Simulation summary

Ba2Ca2P2Se in I4/mmm | r²SCAN+rVV10 | mean Bader effective charge Q$_{B}$ of Ba 1.33 e | mean Bader effective charge Q$_{B}$ of Ca 1.43 e | mean Bader effective charge Q$_{B}$ of P -2.02 e | mean Bader effective charge Q$_{B}$ of Se -1.48 e
AgPd$_{2}$O$_{4}$ in Fd$\bar{3}$m, cubic | r²SCAN (remark: metallic, and in good metals electrons carry most of the heat) | bulk/shear modulus ratio 11.1 | longitudinal acoustic velocity 4.84 km/s | S-wave velocity V$_{S}$ 1.37 km/s | average speed of sound 1.57 km/s | characteristic Debye temperature Θ 200 K | minimum lattice thermal conductivity κ$_{min}$ 0.78 W/(m·K)
Cs$_{3}$NaCr$_{2}$Br$_{9}$ in P$\bar{3}$m1, trigonal | r²SCAN+U+rVV10 | minimum chromium–bromine bond distance d$_{min}$ 2.53 Å | minimum sodium–bromine bond distance d$_{min}$ 2.85 Å | minimum cesium–bromine bond distance d$_{min}$ 3.74 Å
BCBF in Cm, monoclinic | r²SCAN | C$_{46}$ 1.2 GPa
Ba$_{2}$Zn$_{3}$Ga$_{4}$Sn in P$\bar{4}$m2, tetragonal | r²SCAN | per-atom electron population of the occupied Ba(5p) states 5.9 | occupied Ba 5p band center relative to the Fermi level -13.51 eV | per-atom electron population of the occupied Zn(3d) states 10 | occupied Zn 3d band center relative to the Fermi level -7.38 eV | per-atom electron population of the occupied Ga(4s) states 1.5 | occupied Ga 4s band center relative to the Fermi level -5.98 eV
Sm$_{2}$Mo$_{2}$C$_{3}$ in C2/m, monoclinic | r²SCAN | unscreened Drude ħω_p 2.56 eV | lowest principal unscreened plasma frequency 2.26 eV | lowest plasmon excitation energy 13.38 eV | solar absorptance of an opaque sample 53 % | visible transmittance T$_{vis}$ at a film thickness of 10 nm 32 % | spectral width of the hyperbolic regime 0.00 eV
FeNiPt$_{2}$ in Pmmm, orthorhombic | r²SCAN | density of states at the Fermi level with spin-orbit coupling 0.79 per eV per atom | cohesive energy E$_{c}$ including the spin-orbit interaction 5.12 eV per atom
Rh2AgSn in Fm-3m | r²SCAN (remark: metallic, and in good metals electrons carry most of the heat) | electron thermal conductivity k$_{e}$ at 300 K (WF law) 140 W/(m·K) | bulk/shear modulus ratio 3.00 | longitudinal acoustic velocity 4.83 km/s | S-wave velocity V$_{S}$ 2.32 km/s | average speed of sound 2.61 km/s | characteristic Debye temperature Θ 309 K | minimum lattice thermal conductivity κ$_{min}$ 0.83 W/(m·K)